[PBEsol on HSE06 bands + SOC] AlGaP2 in P3m1, no. 156: μ_h in the basal plane at 300 K = 192.3 cm²/(V s), μ_h along c at 300 K = 116.2 cm²/(V s), 300 K average hole mobility in the plane of the applied strain = 192.3 cm²/(V s), hole mobility perpendicular to the strained plane at 300 K = 116.2 cm²/(V s)
[PBEsol on HSE06 bands + SOC] YSeH in P-6m2, no. 187: μ_h in the basal plane at 300 K = 561.9 cm²/(V s), μ_h along c at 300 K = 159.4 cm²/(V s), hole mobility parallel to the applied stress at 300 K = 561.9 cm²/(V s), average μ_h normal to the stress axis at 300 K = 360.6 cm²/(V s)